α-quartz SiO2, Y_Si, charge 0, spin 1/2, about C1 symmetry, nucleus: O with 1 Si at 1.67 Å and 1 Y at 2.59 Å, with the most spin
functional: r2SCAN on HSE06 geometries
remark: in a test radical the isotropic part was over 25% off the all-electron value
¹⁷O A_iso: -95.6 MHz
¹⁷O dipolar hyperfine coupling T (A∥ = a_iso + 2T): -127 MHz